dissociation of Si2Cl6* into SiCl2SiCl3* and Cl* on the Si-terminated C54 TiSi2(111) surface precovered with 5.1 I atoms/nm², A = 1.36 nm² | harmonic transition-state theory on optB88-vdW//rev-vdW-DF2 (remark: the same calculation in rev-vdW-DF2 missed its lab check on clean surfaces' barriers; the layer rearranges into a higher form than its reference, and a lower one may exist; only an estimate, as no saddle converged; may be too fast, as any rise to the separated fragments isn't counted) | decadic logarithm of the forward rate coefficient in s⁻¹ at 200 °C -12.4 | decadic logarithm of the forward rate coefficient in s⁻¹ at 300 °C -8.1 | decadic logarithm of the forward rate coefficient in s⁻¹ at 400 °C -5.1 | common logarithm of the reaction probability per surface collision from the gas phase at 300 °C, layer blocking not included -19.4
zinc blende GaAs (F-43m), nearest-neighbor B_Ga–Cu_Ga pair, charge state -2 | r2SCAN | net Bader charge of one arsenic atom located 1.2 Å from the centre of the defect -0.45 e | average Bader charge of 2 As atoms 2.9 Å from the defect center -0.54 e | average Bader charge of 2 As atoms 3.1 Å from the defect center -0.58 e | average Bader charge of 2 Ga atoms 3.3 Å from the defect center 0.65 e | average Bader charge of 2 Ga atoms 3.4 Å from the defect center 0.65 e | net Bader charge of one arsenic atom located 3.9 Å from the centre of the defect -0.54 e
gaseous MgH(OEt), name: ethoxohydridomagnesium | binary-encounter-Bethe (BEB) theory on Hartree-Fock orbitals with an ωB97M-V threshold (remark: not checked against measurements) | electron ionization (EI) cross-section peak energy 72 eV
(1-102)-oriented α-Al2O3 with a hydroxylated surface (4.1 terminal and 4.1 bridging OH sites/nm²), gain peak (mostly the umbrella of CH3 bonded to Si) in the infrared difference spectrum (after less before, reacting groups only, field normal to the surface, 20 cm-1 line width) of the step O-H* + SiMe3(NMe2) → O-SiMe3* + HNMe2, simulation cell of 1.2 nm² | r2SCAN+rVV10 (remark: such values missed their lab check in r2SCAN+rVV10; the product may have lower forms) | harmonic frequency ω 1262 cm-1
Hf impurity at the coincidence-matched Cu(111)/bilayer-graphene heterointerface, 0.66 nm² per solute atom, 12:13 coincidence of surface unit cells, 16.1° in-plane rotation, strain in graphene of -1.5% and -1.5% | rev-vdW-DF2 (remark: the same calculation in r2SCAN missed its lab check; an idealized interface, with no sites tried inside the graphene) | Rice-Wang change in work of separation per solute atom, solute on the Cu fracture surface (negative if embrittling) 0.53 eV
the aqueous cleavage of the Si-O bond of Si(OH)F2-OSiH3 (a cluster model of SiO2) by water, 4 further explicit waters, in pure water, associative path | ωB97M-V/SMD//B3LYP-D4 (remark: this method missed its lab check) | gas-phase electronic contribution to ΔG‡ at 25 °C 22.3 kJ/mol | contribution of implicit solvation to the free energy of activation at 25 °C -41.5 kJ/mol | zero-point vibrational energy (ZPVE) contribution to the Gibbs energy of activation at 25 °C 5.9 kJ/mol | thermal enthalpy term ΔH‡_therm of the Gibbs energy of activation at 25 °C -6.1 kJ/mol | entropic contribution (−TΔS‡) to the Gibbs free energy of activation at 25 °C 63.2 kJ/mol
H3PO4-induced splitting of SiF3-N(CH3)2 (SiCN model cluster) at its Si–N bond under aqueous conditions, with 3 extra explicit water molecules and 1 M etchant, via an associative route | ωB97M-V/SMD//B3LYP-D4 (remark: this method missed its lab check; another path, with a much lower barrier, may be taken instead; rough, as its top isn't a saddle; ωB97M-V's Si-N barriers are far below those from measured etch rates) | gas-phase electronic contribution to ΔG‡ at 25 °C 97.9 kJ/mol | contribution of implicit solvation to the free energy of activation at 25 °C -10.4 kJ/mol | zero-point vibrational energy (ZPVE) contribution to the Gibbs energy of activation at 25 °C -13.2 kJ/mol | thermal enthalpy term ΔH‡_therm of the Gibbs energy of activation at 25 °C 3.5 kJ/mol | entropic contribution (−TΔS‡) to the Gibbs free energy of activation at 25 °C -10.5 kJ/mol
Rh(MeCp)(chd) adsorbed on Rh(111) precovered with 5.7 NH per nm², 1.57 nm² cell, chd: 1,3-cyclohexadiene | rev-vdW-DF2 | q_ads (Bader) 0.01 e | work function change upon adsorption, ΔΦ -0.14 eV | harmonic ν_max of the adsorbate 3137 cm-1
interstitially incorporated B in amorphous W2C, relaxed from the largest voids, site-averaged | r2SCAN (remark: a learned potential made the glass) | Bader partial charge of boron at the transition state of the lowest-activation-energy hop -0.37 e | V_Bader(B) at the lowest-barrier saddle point 8.3 Å^3 | μ(B) at the saddle point, lowest-barrier hop 0 μ_B | closest-atom distance from B at the transition state of the lowest-barrier diffusion hop 1.95 Å
gaseous SbCl2I, name: dichloroiodoantimony | G0W0@ωB97X-D3(BJ)//ωB97X-D3(BJ) (remark: not checked against measurements) | EB of occupied level 8 (numbered from the HOMO, degenerate levels grouped) 13.9 eV | EB of occupied level 9 (numbered from the HOMO, degenerate levels grouped) 18.0 eV | EB of occupied level 10 (numbered from the HOMO, degenerate levels grouped) 21.8 eV | EB of occupied level 11 (numbered from the HOMO, degenerate levels grouped) 25.0 eV | EB of occupied level 12 (numbered from the HOMO, degenerate levels grouped) 25.7 eV
RhAl (Pm-3m), Cd migration by the vacancy mechanism, on Al's site, paired with a vacancy of Al | PBEsol on r2SCAN geometries (remark: the same calculation in r2SCAN missed its lab check) | Ea for diffusion at constant cv 2.25 eV
Tm-substituted polar orthorhombic ZrO2 with Tm on 6.25% of cation sites and 1.56% of the O sites vacant to compensate it, fully relaxed, one Zr30Tm2O63 SQS, uniform shift-across (SA) switching path through Pbcm, O passing through the cation planes | r2SCAN+rVV10 (remark: not checked against measurements) | transition-state energy for polarization switching, relative to the initial polar state 134.1 meV per formula unit | total energy change on polarization reversal with the dopant configuration frozen 2.1 meV per formula unit | spontaneous polarization Ps (half the switched charge along c) 66.5 μC/cm2
reaction Mo(CH2CHCH2)Cp(CO)2* + O* → Mo(CH2CHCH)Cp(CO)2* + OH* on Mo(110) precovered with 4.6 O per nm², A = 1.75 nm² | RPBE//rev-vdW-DF2 | energy barrier measured from the isolated adsorbed reactants 1.65 eV
H–Ge(100)(2×1) with one Ge–H bond per dimer atom, band of the rock of CH3 bonded to N (mixed with the N-C stretch of CH2 bonded to C and N; the higher in wavenumber of 2 such; 2 modes per cell) at the reacting site after the step Ge-H* + Hf(NEtMe)4 → Ge-Hf(NEtMe)3* + HNEtMe, simulation cell of 1.3 nm² | r2SCAN+rVV10 (remark: the product may have lower forms) | lowest harmonic frequency in the band 1240 cm-1 | maximum harmonic wavenumber among the band's modes 1257 cm-1 | harmonic vibrational wavenumber for light polarised along the surface normal 1241 cm-1 | harmonic vibrational frequency (E ∥ surface) 1255 cm-1
hydroxylated α-cristobalite SiO2(101) (single silanols, 4.9 OH/nm²), reaction O-SiH2I* + N2O → O-SiHI(OH)* + N2 (oxidant's insertion; following O-H* + SiH2I2 → O-SiH2I* + HI; the grafted Si is bonded to one O of the surface), simulation cell of area 1.63 nm² | transition-state theory on rev-vdW-DF2//r2SCAN+rVV10 (remark: not checked against measurements) | common logarithm of the rate coefficient in s⁻¹ for reaction from the adsorbed state at T = 300 °C -2.1 | common logarithm of the rate coefficient in s⁻¹ for reaction from the adsorbed state at T = 400 °C 0.1
the gas-phase dissociative electron attachment e⁻ + Pt(MeCp)Me2(NH2) → PtMe2(NH2)⁻ + MeCp | B2GP-PLYP-D3(BJ)//ωB97X-D3(BJ) (remark: not checked against measurements) | minimum energy thermochemically required for the reaction at 0 K 0.73 eV
amorphous In-Ga-Zn-O (In:Ga:Zn = 2:3:1), In atom (bonded to 5 O; 2.99 Å from the defect) at an O vacancy (charge +2; the missing O was bonded to 2 In and 2 Zn; nearest metals In at 1.8 Å, Zn at 2.0 Å, Zn at 2.3 Å, In at 3.0 Å and Ga at 3.3 Å) | r2SCAN (remark: such values missed their lab check, which had only other elements; a learned potential made the glass) | ¹¹⁵In NMR quadrupolar coupling parameter C_Q -317 MHz | quadrupolar asymmetry 0.48
5-layer WS2 film in AbA BcB CbC AcA CbC stacking (anions uppercase, cations lowercase), stacking written from the bottom layer up, anion sites capitalized | optB86b-vdW (remark: not checked against measurements; this method probably binds layers somewhat too strongly) | interlayer binding energy per unit area per interface 25.18 meV Å⁻²
a shorted capacitor of polar (Pca21) Hf0.5Zr0.5O2 (001) between Mo(110) electrodes, 8 cation planes thick, ordered alloy, bcc Mo strained to fit the film, abrupt single-domain model, polarization counted from cubic fluorite, with Mg in place of all the outermost cations and 1 O removed for each outermost cation at its top interface, polarized away from the top interface | PBEsol on r2SCAN+rVV10 geometries (remark: not checked against measurements; the film became distorted at an interface) | ΔΦBn (top interface, vs. stoichiometric interface) 0.91 eV
near-interface Ga dangling bond with three N back-bonds at HfO2/GaN(0001), 0.7 Å into the GaN from interface 1, the Ga face, (0001), of GaN against HfO2, total charge 0, reaction: Ga• + HF → Ga-F + H | HSE06 (remark: one path at one site in one model; not checked against measurements) | reaction energy ΔEr with non-interacting reactants and non-interacting products 0.18 eV
diamond cubic Si (Fd-3m), nearest-neighbor In_Si–O_i pair, net magnetization 1 μB (q = 0), 0 μB (q = -1) | r2SCAN (remark: the pair isn't bound at some charges; such energies were too low in their lab check) | classical (Franck-Condon) emission energy for radiative electron capture at charge 0 0.30 eV | vertical photoionization energy for hole emission from charge state 0 0.47 eV
bare ruthenium (0001) substrate, band of the antisymmetric Ru-N stretch of NH2 bonded to two Ru (one mode per cell) at the reacting site before the step NH2* → NH* + H* (earlier: NH2 is adsorbed alone), simulation cell of 1.0 nm² | PBEsol (remark: such values missed their lab check in r2SCAN+rVV10) | harmonic frequency ω 346 cm-1
lone iridium atom on a free-standing one-layer 1T-TiS2 membrane with one missing S atom in the top face | rev-vdW-DF2 on r2SCAN+rVV10 geometries (remark: not checked against measurements) | Eb(top→bottom) through the sheet, referenced to the landing site 0.90 eV
amorphous Si28B24N54C8H10 cell representing SiBCN with 8 at.% H, one NO molecule, at the minimum-energy site of one simulation cell, centre 2.62 Å from the closest atom of the guest-free glass, closest contact O···H = 2.24 Å | rev-vdW-DF2 on r2SCAN+rVV10 geometries (remark: not checked against measurements; the glass is a bond-switching model; the search can miss sites where the gas takes an electron or reacts; for the intact gas, which may also react with the glass; a structure isn't fully relaxed; another electronic state may be lower) | E_sol (vs. free gas, < 0 if bound) -0.44 eV